First-principles data

the gas-phase dissociation AlMe3(CO)⁻ → AlMe2(CO)⁻ + CH3 was studied in ωB97M-V//ωB97X-D3(BJ) (remark: not checked against measurements; spin-contaminated), where its E_diss at 0 K equals 3.13 eV. Within ωB97M-V//ωB97X-D3(BJ), the gas-phase dissociation AuMe3⁻ → AuMe2⁻ + CH3 (remark: not checked against measurements) is found to have an E_diss at 0 K of 0.29 eV. the gas-phase dissociation Zn(CH2tBu)Cl⁻ → ZnCl⁻ + CH2tBu was studied in ωB97M-V//ωB97X-D3(BJ) (remark: not checked against measurements), where its E_diss at 0 K equals 1.21 eV. Within ωB97M-V//ωB97X-D3(BJ), the gas-phase dissociation CH2FCH=CH2⁻ (in loosely held pieces) → C2H3 + CH2F⁻ (parent molecule: 3-fluoropropene) (remark: not checked against measurements; the ion is at best metastable) is found to have an E_diss at 0 K of 3.89 eV.